formula	system	theory	remark	classical capture barrier from the configuration-coordinate curves (electron capture at charge +1) [eV]	Marcus capture barrier (electron capture at charge +1) [eV]
baddeleyite-type HfO2	F–H complex (F_O–H_i), 3-fold Hf-coordinated O site, mean distance 2.08 Å, total magnetic moment 1 μB for q = +1 and 0 μB for q = 0, metastable configuration for q = 0	HISS	one charge is never the lowest (negative U); a lower electronic state was found; such barriers missed their lab check, and real ones can be far lower	0.05	0.05